Computed values

[PET-MAD-S 1.6 (machine-learned potential)] C2 Si1 Ti1 in Pmc2₁: lowest ω_opt(Γ) (< 0 if imaginary) = 168.1 1/cm